{"formula": "TaMo3W4B4 (tantalum molybdenum tungsten boride)", "sg": "Amm2, orthorhombic", "xc": "r2SCAN+SOC", "remark": "doubtful: it includes the strain energy of another functional's geometry", "mixing energy relative to TaWB and MoWB in the P4/mbm structure [meV per atom]": -2.272}
{"formula": "TaMoW2B2 (tantalum molybdenum tungsten boride)", "sg": "Cmmm, orthorhombic", "xc": "BEEF-vdW", "remark": "doubtful: it includes the strain energy of another functional's geometry", "mixing energy relative to TaWB and MoWB in the P4/mbm structure [meV per atom]": -8.236}
{"formula": "Ta3MoW4B4", "sg": "Amm2", "xc": "BEEF-vdW", "remark": "doubtful: it includes the strain energy of another functional's geometry", "mixing energy relative to TaWB and MoWB in the P4/mbm structure [meV per atom]": -5.949}